Calculated properties

When the (010) facet of TiNbMoCo intermetallic (space group No. 44) (8.5-Å-thick slab) is calculated with HSE06 hybrid DFT, the work function φ is 4.22 eV. When the (110) surface of AuInSn (space group F-43m) (11.7 Å film) is calculated with r2SCAN+SOC, the work function φ is 4.40 eV. We ran optB86b-vdW on the (010) facet of TiWNi2Si2 (titanium tungsten nickel silicide) (space group No. 11) (9.0-Å-thick slab) and found that its work function φ is 4.80 eV. We ran GGA-PBEsol on the (11-20) facet of YbAl2Si2 (ytterbium aluminum silicide) (space group No. 164) (16.5-Å-thick slab) and found that its work function φ is 3.91 eV. We ran SOGGA on the (100) facet of ThPt2B2C (space group No. 139) (7.6-Å-thick slab) and found that its work function φ is 4.43 eV. When the (0001) facet of Ta4Mo3 intermetallic (space group No. 166) (19.6-Å-thick slab) is calculated with r2SCAN-L, the work function φ is 3.74 eV. When a sheet of HfTi2VSe8 is calculated with r2SCAN meta-GGA (remark: doubtful: the k-mesh, or the interpolation on it, may be too coarse), the work function φ is 5.76 eV. We ran GGA-PBEsol on the (100) surface of La2Pd2Te (space group P4/mbm) (7.8 Å film) and found that its work function φ is 2.78 eV. When a film, in (110) orientation, of Fe5WSi4 (iron tungsten silicide) (around 8 Å in thickness, indices relative to the ordered structure's axes, outermost Fe exchanged for Os) is calculated with GGA-PBEsol, the work function φ is 4.96 eV. When a (101) film of TaAu (about 12 Å thick ({111} on the underlying cubic axes), with Nb for the outermost Ta) is calculated with HSE06 hybrid DFT, the work function φ is 4.51 eV. When the (11-20) facet of LiYbPb intermetallic (space group No. 187) (7.3-Å-thick slab) is calculated with GGA-PBEsol, the work function φ is 3.60 eV. We ran GGA-PBEsol on the (001) facet of Sc2SbS (space group No. 62) (6.5-Å-thick slab) and found that its work function φ is 2.23 eV. We ran HSE06 hybrid DFT on a (001) film of ScZr8 (about 9 Å thick, with Y for the outermost Sc) and found that its work function φ is 3.76 eV. We ran r2SCAN+SOC on the (101) facet of Ba4AgIn intermetallic (space group No. 123) (7.9-Å-thick slab) and found that its work function φ is 2.37 eV. When the (11-20) facet of Nb2Ru intermetallic (space group No. 164) (6.7-Å-thick slab) is calculated with HSE06 hybrid DFT, the work function φ is 4.55 eV. When the (010) facet of Y3Ru2Ge4 (yttrium ruthenium germanide) (space group No. 12) (4.3-Å-thick slab) is calculated with N12, the work function φ is 3.60 eV.